Computed values

We ran DFT-r2SCAN on HfIrGa in Pnma and found that its reflectance at 450 nm is 50 %, its reflectance at 550 nm is 45 %, its reflectance at 633 nm is 49 % and its reflectance at 650 nm is 50 %.

We ran r2SCAN+U on triclinic Co$_4$B$_2$S$_6$O$_{25}$ in P$\bar{1}$, triclinic and found that its energy above the convex hull is 0.0 meV per atom and its ρ is 3.36 g/cm^3.

We ran r2SCAN+rVV10 on monoclinic C$_{22}$H$_{26}$CdN$_4$O$_6$ in C2, monoclinic and found that its hole effective mass along b is 3.6 m0 and its hole effective mass along c is 10 m0.

When orthorhombic LiNiN in Pmc2$_1$, orthorhombic is calculated with DFT-r2SCAN, the effective electron mass in the a direction is 0.23 m0, the m$_e$* along c is 0.65 m0 and the conduction-band effective mass along b is 3.6 m0.

We ran DFT-r2SCAN on Cu₂ZnB₂O₆ in No. 14 and found that its C$_{44}$ is 86.6 GPa, its C$_{55}$ is 49.1 GPa, its C$_{66}$ is 30.3 GPa, its C$_{15}$ is 42.8 GPa, its C$_{25}$ is 45.2 GPa and its C$_{35}$ is 82.4 GPa.

When tetragonal Mn$_2$Fe$_5$SiB$_2$ in P4/mbm, tetragonal is calculated with DFT-r2SCAN, the free-carrier plasma frequency is 2.26 eV, the rms Fermi velocity ⟨v_F²⟩^(1/2) is 2.52 ×10⁵ m/s, the product of resistivity and mean free path is 26.5 ×10⁻¹⁶ Ω m², the plasma frequency along the direction where it is lowest is 1.75 eV, the maximum plasma frequency is 3.03 eV and the product of bulk resistivity and mean free path (ρ$_{0λ}$) along the optimal axis is 16.3 ×10⁻¹⁶ Ω m².

When monoclinic Cu$_2$GeO$_3$ in Cc, monoclinic is calculated with DFT-r2SCAN, the r2SCAN E$_g$ w/o SOC is 0.34 eV.

When monoclinic Y$_4$NiTeSe$_2$ in P2/m, monoclinic is calculated with r2SCAN+rVV10, the real part of the relative permittivity at 633 nm is 3.3 and the ε″(633 nm) is 7.5.

We ran r2SCAN+rVV10 on monoclinic ordered CuGaTe$_{1.5}$Se$_{0.5}$ in C2, monoclinic and found that its G is 29.1 GPa, its Young's modulus (Y) is 75.2 GPa, its Poisson's ratio ν is 0.29, its ρ is 5.93 g/cm^3, its B is 61.0 GPa and its universal anisotropy factor A$_U$ is 0.73.

We ran DFT-r2SCAN on tetragonal Ti$_4$SiB in P4/mcc, tetragonal and found that its g(E$_F$) is 0.83 per eV per atom.

When monoclinic Ba$_5$RhAu in C2/c, monoclinic is calculated with DFT-r2SCAN, the Ba 5d PDOS at E$_F$ (states/eV/Ba atom) is 0.52, the Rh 4d PDOS at E$_F$ (states/eV/Rh atom) is 0.090 and the Au 5d PDOS at E$_F$ (states/eV/Au atom) is 0.017.

We ran DFT-r2SCAN on orthorhombic Y$_2$AuIn$_3$ in Pmm2, orthorhombic and found that its Y 4d PDOS at E$_F$ (states/eV/Y atom) is 0.93, its Au 5d PDOS at E$_F$ (states/eV/Au atom) is 0.092, its In 5s PDOS at E$_F$ (states/eV/In atom) is 0.026 and its In 5p PDOS at E$_F$ (states/eV/In atom) is 0.27.

When TaNb5Ru4 in C2/m is calculated with DFT-r2SCAN, the ε″ (interband, 3 eV) is 27 and the ε″ (interband, 5 eV) is 17.

We ran DFT-r2SCAN on tetragonal BaMg$_6$Tl$_2$ in P4/mmm, tetragonal and found that its reflectance at 450 nm is 73 %, its reflectance at 550 nm is 69 %, its reflectance at 633 nm is 73 % and its reflectance at 650 nm is 72 %.

We ran DFT-r2SCAN on triclinic CaAu$_6$Sn in P$\bar{1}$, triclinic and found that its ρλ figure of merit along the worst transport axis is 20.8 ×10⁻¹⁶ Ω m².

We ran r2SCAN+U on triclinic bismuth nickelate and found that its C$_{45}$ is -5.1 GPa, its C$_{46}$ is -3.6 GPa and its C$_{56}$ is 0.0 GPa.

We ran DFT-r2SCAN on Mg13Al14 in Im-3m and found that its Al 3p electron count per atom (filled states) is 2.6 and its Al 3p-band center vs. E$_F$ (occupied states) is -3.49 eV.

We ran r2SCAN+rVV10 on monoclinic C$_{16}$H$_{18}$Br$_2$N$_2$Zn in P2$_1$/m, monoclinic and found that its electron DOS mass m$_{de}$ is 4.7 m0, its effective density of states in the conduction band at 300 K is 2.5e+20 cm^-3, its energy offset of the second conduction band from the first is 0.15 eV, its effective hole mass is 1.3 m0, its density-of-states mass m$_d$* for holes is 4.6 m0 and its valence band effective density of states N$_v$ at 300 K is 2.5e+20 cm^-3.

When triclinic GdPSeS$_3$ in P$\bar{1}$, triclinic is calculated with r2SCAN+rVV10, the d$_{NN}$(P–S) is 2.00 Å, the d$_{NN}$(P–Se) is 2.22 Å and the d$_{NN}$(Gd–S) is 2.74 Å.

When orthorhombic TiMo$_2$ in Fmmm, orthorhombic is calculated with DFT-r2SCAN, the shortest Mo–Mo distance is 2.66 Å and the d$_{NN}$(Ti–Mo) is 2.72 Å.

We ran DFT-r2SCAN on SrCa2Ga in Cmcm and found that its electric field gradient (EFG) V$_{zz}$ at strontium nuclei is -5.39 ×10²¹ V/m², its (V$_{xx}$ − V$_{yy}$)/V$_{zz}$ at the Sr site is 0.37, its magnitude of C$_Q$(Sr) is 39.8 MHz, its highest-frequency Sr NQR line is 6.55 MHz, its electric field gradient (EFG) V$_{zz}$ at gallium nuclei is -4.94 ×10²¹ V/m² and its (V$_{xx}$ − V$_{yy}$)/V$_{zz}$ at the Ga site is 0.86.

When monoclinic Mg$_2$MnSc$_3$S$_8$ in C2/m, monoclinic is calculated with DFT-r2SCAN, the G is 27.1 GPa, the Young's modulus (Y) is 72.4 GPa, the Poisson's ratio ν is 0.34, the ρ is 2.78 g/cm^3, the B is 73.7 GPa and the universal anisotropy factor A$_U$ is 0.96.

We ran DFT-r2SCAN on γ-pentaniobium trisilicide and found that its avg. Bader charge (Nb) is 0.80 e and its avg. Bader charge (Si) is -1.34 e.

We ran DFT-r2SCAN on orthorhombic RbNpSbO$_6$ in Imma, orthorhombic and found that its net magnetic moment μ is 0.00 μ_B/atom.